Calculated properties

Calculations on silicon carbide (SiC) (space group P63mc) (polytype 4H, shear plane (11-22), shear direction [-1-123], other σij = 0) with PBEsol (remark: not checked against measurements) yield a critical engineering shear strain at the stress peak of 29.8 %.
With PBEsol, we obtain for ruthenium aluminide (RuAl) (space group Pm-3m) (under (110)[001] shear, all other stress components relaxed) (remark: not checked against measurements; in r2SCAN an instability sets in before the peak) a critical engineering shear strain at the stress peak of 22.8 %.
With RPBE, we obtain for ZnO (space group P63mc) (wurtzite structure, in shear on (11-20) along [0001], other stresses relaxed) (remark: not checked against measurements; in r2SCAN an instability sets in before the peak) a critical engineering shear strain at the stress peak of 31.5 %.